Calculated properties

At the vdW-DF-cx level, HfTiC2 (R-3m) shows a density of electronic states g(E) within roughly 0.2 eV on either side of the Fermi level of 0.148 states/eV per atom. According to DFT-PBEsol, TaNbN₂ (P6̄m2, no. 187) has a density of electronic states g(E) within roughly 0.2 eV on either side of the Fermi level of 0.077 states/eV per atom. At the DFT-PBEsol level, LaNi₂Sn₂ (I4/mmm, no. 139) (at p = 8 GPa) shows a density of electronic states g(E) within roughly 0.2 eV on either side of the Fermi level of 0.758 states/eV per atom. At the DFT-PBEsol level, Ba₂ZrNbO₆ (P4/mmm, no. 123) shows a density of electronic states g(E) within roughly 0.2 eV on either side of the Fermi level of 0.203 states/eV per atom. At the r2SCAN+rVV10 level, CoPtNi₂ (P2/m, no. 10) shows a density of electronic states g(E) within roughly 0.2 eV on either side of the Fermi level of 0.786 states/eV per atom, a Fermi-surface average of v_F of 3.373 10⁵ m/s, a near-E_F spin polarization of -60.08 % and a maximum site-projected spin moment of 2.023 μB. According to WC, TaVRu2 (P4/mmm) (-2.25% biaxial strain in the (001) plane) has a density of electronic states g(E) within roughly 0.2 eV on either side of the Fermi level of 0.832 states/eV per atom and a Fermi-surface average of v_F of 4.056 10⁵ m/s. According to revPBE, Hf₂TiMoSi₄ (Pmmm, no. 47) has a density of electronic states g(E) within roughly 0.2 eV on either side of the Fermi level of 0.597 states/eV per atom. According to DFT-PBE, WCrCuAl₅ (P4/mmm, no. 123) (remark: doubtful) has a density of electronic states g(E) within roughly 0.2 eV on either side of the Fermi level of 0.154 states/eV per atom.